DFT results

compound & symmetry & functional & theoretical smallest direct gap [eV] \\
\hline
YB$_{3}$O$_{6}$ & No. 1 & hybrid DFT (HSE06) & 7.14 \\